Calculations on an O atom (neighbours Zn at 1.94 Å (which has 3 O), Zn at 2.06 Å (3 O), In at 2.20 Å (5 O), In at 2.21 Å (5 O); 2.78 Å from the defect) at an O vacancy (charge +2; the missing O was bonded to 1 In and 3 Zn; nearest metals In at 2.0 Å, Zn at 2.0 Å, Zn at 2.3 Å, Zn at 3.1 Å and Zn at 3.2 Å) in low-density a-InGaZnO4 model with ρ = 4.75 g·cm⁻³ (broadening = 1 eV, energy calibrated to expt. ZnO peak) with r2SCAN with half a core hole (remark: not checked against measurements; a learned potential made the glass) yield an O K-edge XANES peak height (absolute cross section, peak 1 of 3) of 1.14 Mb, an O K-edge absorption cross section at the 2nd of 3 peaks of 1.13 Mb and a maximum cross-section of the 3rd of 3 peaks in the O K-edge absorption spectrum of 0.50 Mb.
With ωB97M-V//PBE0-D3(BJ), we obtain for the gas-phase reaction AlMe2F → AlMeF + Me (remark: not checked against measurements) a bond dissociation energy at 298 K (as an enthalpy) of 357.6 kJ mol⁻¹, a ΔrG (298 K, 1 bar) of 315 kJ mol⁻¹, a ΔrG (500 K, 1 bar) of 284 kJ mol⁻¹ and a ΔrG (700 K, 1 bar) of 254 kJ mol⁻¹.
With HSE06 on r2SCAN geometries, we obtain for a Ga atom (neighbours O at 1.83, 1.86, 1.87 and 1.90 Å; nearest metal Ga at 2.97 Å; 4.62 Å from the defect) at an O vacancy holding one H (charge 0; as H on metal; the missing O was bonded to 3 Ga; nearest metals Ga at 1.7 Å, Ga at 1.8 Å, Ga at 2.0 Å, Ga at 3.2 Å and Ga at 3.5 Å) in amorphous gallium zinc oxide with an atomic Ga:Zn ratio of 5:1 (remark: a learned potential made the glass; this form is never the stable one in HSE06) an integrated s spin density within the atom's PAW sphere of 0.006 electrons, an on-site p spin magnetisation within the PAW radius of 0.005 electrons and a net spin of d character in the atom's projector augmented-wave sphere of 0.001 electrons.
Calculations on intact adsorbed MeCHO on a-Al2O3 (7.2 OH/nm²) (areal coverage of 0.90 per square nanometer) with r2SCAN on r2SCAN+rVV10 geometries (remark: one small patch, and a learned potential made the glass; the surface is metastable, as it has a lower form; at best metastable, as a reacted form is lower) yield an adsorbate-induced VL shift vs. the surface before adsorption of -0.80 eV.
Calculations on substitutional Y on the Hf site in the TiN(001)/m-HfO2(010)/TiN(001) metal–insulator–metal stack (2.8 Å from the electrode surface plane at interface 1, coordinated by 7 O, 9.4×10¹³ cm⁻²) with PBEsol (remark: one site in one model; not checked against measurements) yield a formation energy at the electrode's Fermi level (against hcp Y and hcp Hf) of -0.96 eV.
With r2SCAN+rVV10//rev-vdW-DF2, we obtain for the reaction Al(C2H5)* → Al* + C2H5* on Al-terminated Al3Ta(110) (remark: the same calculation in rev-vdW-DF2 missed its lab check) an Ea from the adsorbed reactant of 0.60 eV.
With r2SCAN+rVV10, we obtain for the antipolar Pbca phase of Hf0.5Zr0.5O2 with Ca and W substituted on 6.25% and 6.25% of the cation sites, respectively (fully relaxed, single Hf14Zr14Ca2W2O64 SQS) an average Bader charge per Ca atom of 1.58 e, an average Bader charge per Hf atom of 2.73 e, an average Bader charge per Zr atom of 2.69 e, an average Bader charge per W atom of 3.15 e and an average Bader charge per O atom of -1.33 e.
With rev-vdW-DF2, we obtain for the band of the antisymmetric deformation of CH3 bonded to N (mixed with the umbrella of CH3 bonded to N; the higher in wavenumber of 2 such; 2 modes per cell) at the reacting site before the step NMe2* + H* → HNMe2 (earlier: HNMe2 dissociates at a bond to H) on clean Ru(0001) (A_cell = 1.0 nm²) (remark: such values missed their lab check in r2SCAN+rVV10) an intensity-weighted band centre (harmonic) of 1438 1/cm.
With PBEsol, we obtain for KCu4As2 in R-3m (r2SCAN structure) a (ρ₀λ)_a, constant mean free path of 13.7 ×10⁻¹⁶ Ω m², a ρ₀λ product along c (constant mean free path approximation) of 882 ×10⁻¹⁶ Ω m² and a constant-mean-free-path ρλ (harmonic mean over the three principal axes) of 20.4 ×10⁻¹⁶ Ω m².
With binary-encounter-Bethe (BEB) theory on Hartree-Fock orbitals with an ωB97M-V threshold, we obtain for gaseous Rh(OH)3 (name: trihydroxorhodium) (remark: not checked against measurements; Hartree-Fock's electronic state may differ from DFT's) a peak electron-impact total ionization cross section (TICS) of 9.86 Å² and a peak position of the electron-impact ionization cross section of 96 eV.
With RPBE//rev-vdW-DF2, we obtain for the surface reaction CH3CH(CH3)CH3_ads → CH3CH(CH2)CH3_ads + H_ads on Al3Sc(111), Al/Sc termination (remark: not checked against measurements) a reaction energy at infinite separation of the adsorbed species of 0.56 eV.
With RPBE on rescaled r2SCAN geometries, we obtain for cleavage on the (110) plane of FeAl in Pm-3m (cut between atomic planes 2.01 Å apart, with Fe and Al outermost on both sides) (remark: not checked against measurements) a Griffith work of fracture after relaxation in a 1×1 in-plane cell (both fracture surfaces together) of 4.10 J/m^2, an ideal work of separation W_sep to create two unrelaxed surfaces of 4.39 J/m^2 and a peak cohesive stress in unrelaxed cleavage, approximated by the stress at r2SCAN's peak-stress opening of 31.6 GPa.
Calculations on monoclinic ZrO2 (P21/c) (εxx = εyy = +1% referred to the polar phase's (111) plane, this phase's own lowest-energy orientation) with r2SCAN+rVV10 yield a mass per unit volume of 6.110 g/cm3 and an effective polar phonon frequency of 342 1/cm.
Calculations on gaseous [Mo(OH)5]2 with ωB97M-V//PBE0-D3(BJ) (remark: a ground state's spin is unsure) yield a broken-symmetry singlet–triplet energy difference, E(BS singlet) − E(triplet) of 0.1 kJ mol⁻¹.
Calculations on the germanium–nitrogen complex (Ge_Si–N_i) in silicon (Si) (C1-symmetric defect with net charge -1) with r²SCAN yield an average N–Si bond length (2 bonds of the defect N, 64-site supercell, single k-point) of 1.644 angstrom and a total spin moment m_spin of 0 Bohr magnetons.
Calculations on migration of the carbon interstitial in C-type scandium(III) oxide (path: the lowest for long-range travel, charge +4) with r²SCAN (remark: a rival form or path lies close; not checked against measurements) yield a migration volume (positive if pressure raises the barrier) of -1.1 Å³, a minimum ∂Em/∂ε_biax over orientations, (001) plane, tensile strain positive of -88 meV/%, a rate of change of the diffusion barrier with equibiaxial tensile strain in the (001) plane, highest value over orientations of 74 meV/%, a min. dE_m/dε over orientations (uniaxial stress ∥ [110], tensile ε > 0) of -46 meV/% and an upper limit over orientations of the slope of hopping barrier versus tensile strain, uniaxial loading along [110] of 82 meV/%.
Calculations on tetrakis(tert-butoxo)hafnium adsorbed on a full inhibitor layer of aniline (bound by aniline → C6H6N* + ½ H2; 5.4 per nm²), less one molecule per cell, on bare Cu(111) (1.48 nm² cell) with transition-state theory on r2SCAN+rVV10 (remark: not checked against measurements; with estimated vibrations) yield a log10 of the rate constant for non-dissociative desorption in s⁻¹ at 150 °C of 12.2.
With PBE0-D3(BJ)//ωB97X-D3(BJ), we obtain for the SiClBr2 + Cl⁻ channel of DEA to gaseous SiCl2Br2 (remark: not checked against measurements) a thermodynamic threshold energy at 0 K of 0.91 eV.
In the lab, IrSi (Pnma) shows a formation enthalpy of -134 kJ/mol (298 K). With optB88-vdW//rev-vdW-DF2 in VASP, we obtain for MnP-type iridium monosilicide in Pnma a formation energy per atom of -0.60 eV per atom.
With ωB97X-D3(BJ), we obtain for the protonolysis reaction WOF4(g) + CH3OH(g) → WO(CH3O)F3(g) + HF(g) a S(products) − S(reactants) at 298 K and 1 bar of 0.2 J/(mol K) and a ZPE correction to ΔH_rxn of -6.0 kJ mol⁻¹.
Calculations on HfO2 (Pca2₁) doped with Ce at 6.25% of the cation sublattice ((001)-oriented film at -2% epitaxial strain, biaxial, one Hf30Ce2O64 special quasirandom structure, uniform switching through the Pbcm phase, oxygen ions passing through the cation planes) with LDA (remark: not checked against measurements) yield an energy barrier to polarisation reversal, ΔEb of 138.7 meV per formula unit, an energy of the switched state relative to the initial state, with the dopant sites unchanged of -0.2 meV per formula unit and a c-axis spontaneous polarization, half the polarization change on switching of 69.4 μC/cm2.
Calculations on the isolated neutral C–Ti diatomic system (most stable electronic state found, E = 0 for the dissociated atoms) with scalar-relativistic Hartree-Fock (remark: not checked against measurements) yield a pair interaction energy at an interatomic distance of 0.8 Å of 62.23 eV, a pair interaction energy at an interatomic distance of 0.9 Å of 35.29 eV, a pair interaction energy at an interatomic distance of 1 Å of 20.24 eV, a pair interaction energy at an interatomic distance of 1.1 Å of 11.86 eV, a pair interaction energy at an interatomic distance of 1.2 Å of 6.858 eV and a pair interaction energy at an interatomic distance of 1.3 Å of 3.969 eV.
Calculations on wurtzite Al0.67Sc0.33N with B on 16.7% of the cation sites ((0001) film at -2% biaxial strain, one quasi-random Al24Sc16B8N48 cell) with LDA (remark: not checked against measurements) yield a unit-cell edge length a of 3.135 angstrom and a lattice constant c of 4.884 angstrom.
With PBEsol + Boltzmann transport with a constant mean free path, we obtain for PdBi in P21/c (r2SCAN structure, axes a < c < b) (remark: the same calculation in r2SCAN missed its lab check) a direction-averaged initial slope dρ_H/dB of the ordinary Hall resistivity at 295 K (negative if electron-like) of 0.176 ×10⁻¹⁰ m³/C.